crystal, system, method, remark, 0 K thermochemical threshold energy [eV]
gas-phase dissociative electron attachment e⁻ + InMe2(CF3) → InMe(CF3) + CH3⁻, -, r2SCAN-D4//ωB97X-D3(BJ), not checked against measurements, 2.55
gas-phase reaction e + ScH → Sc⁺ + H + 2e, -, r2SCAN-D4//ωB97X-D3(BJ), not checked against measurements; a ground state's spin is unsure; an electronic state is unsure, 8.69
dissociative electron attachment to gas-phase SbH2(NH2) yielding H⁻ and SbH(NH2), -, r2SCAN-D4//ωB97X-D3(BJ), not checked against measurements, 1.92
the gas-phase ion-pair formation e⁻ + GeMe3(StBu) → GeMe2(StBu)⁺ + CH3⁻ + e⁻, -, r2SCAN-D4//ωB97X-D3(BJ), not checked against measurements, 9.16
the gas-phase dissociative ionization e⁻ + RhOCl2 → RhOCl + Cl⁺ + 2 e⁻, -, CCSD(T)//ωB97X-D3(BJ), not checked against measurements; some of this molecule's thresholds have a large triples correction, 15.78
gas-phase ion-pair dissociation e⁻ + WOCl4 → WCl4⁺ + O⁻ + e⁻, -, r2SCAN-D4//ωB97X-D3(BJ), not checked against measurements, 12.84
gas-phase ion-pair dissociation e⁻ + SnOF → SnO⁺ + F⁻ + e⁻, -, CCSD(T)//ωB97X-D3(BJ), not checked against measurements, 9.27
the gas-phase dissociative electron attachment e⁻ + InMe(SMe) → In(SMe)⁻ + CH3, -, r2SCAN-D4//ωB97X-D3(BJ), not checked against measurements, 0.25
gas-phase dissociative ionization e⁻ + Si(NMe2)(OH) → Si(NMe2)⁺ + OH + 2 e⁻, -, CCSD(T)//ωB97X-D3(BJ), not checked against measurements, 11.54
the gas-phase dissociative ionization e⁻ + HSCH2CH2SH → CH2SH⁺ + CH2SH + 2 e⁻, "parent molecule: 1,2-ethanedithiol", B2GP-PLYP-D3(BJ)//ωB97X-D3(BJ), not checked against measurements, 10.74
gas-phase ion-pair dissociation e⁻ + SnH2Cl2 → SnH2Cl⁺ + Cl⁻ + e⁻, -, ωB97M-V//ωB97X-D3(BJ), not checked against measurements, 8.13
gas-phase dissociative ionization e⁻ + HfCl3(NMe2) → HfCl3⁺ + NMe2 + 2 e⁻, -, CCSD(T)//ωB97X-D3(BJ), not checked against measurements, 12.08
gas-phase ion-pair formation e⁻ + Si(nPr)(OMe) → Si(nPr)⁺ + OCH3⁻ + e⁻, -, ωB97M-V//ωB97X-D3(BJ), not checked against measurements, 9.68
gas-phase ion-pair dissociation e⁻ + BH2(PH3) → BH(PH3)⁺ + H⁻ + e⁻, -, PBE0-D3(BJ)//ωB97X-D3(BJ), not checked against measurements, 10.62
gas-phase dissociative electron attachment e⁻ + SiH3Et → SiH2Et + H⁻, -, ωB97M-V//ωB97X-D3(BJ), not checked against measurements, 3.20
the gas-phase dissociative ionization e⁻ + MoO2(NMe2)2 → MoO2(NMe2)⁺ + NMe2 + 2 e⁻, -, PBE0-D3(BJ)//ωB97X-D3(BJ), not checked against measurements, 11.26